DFT results

At the r²SCAN on HSE06 geometries level, S on C's site next to a vacancy of C in C [Fd-3m] (charge -1, spin 1/2, about D3d symmetry, nucleus: C with 4 C at 1.52 to 1.55 Å, 2.67 Å from the atom with the most spin, mean of 12 alike) (remark: in a test radical the isotropic part was over 25% off the all-electron value) shows a carbon-13 contact hyperfine coupling of -4.40 MHz and a dipolar part of the ¹³C hyperfine interaction, (A∥ − A_iso)/2 of 0.37 MHz. According to r²SCAN on HSE06 geometries, a pair made of fluorine replacing carbon and magnesium replacing silicon in 4H-silicon carbide (4H polytype, charge 0, spin 1/2, on the hexagonal site of C and the quasi-cubic site of Si, about C1 symmetry, nucleus: C with 4 Si at 1.85 to 1.90 Å, 1.85 Å from the atom with the most spin) (remark: this charge is never the stable one; in a test radical the isotropic part was over 25% off the all-electron value) has a carbon-13 contact hyperfine coupling of 18.3 MHz and a dipolar part of the ¹³C hyperfine interaction, (A∥ − A_iso)/2 of 4.91 MHz.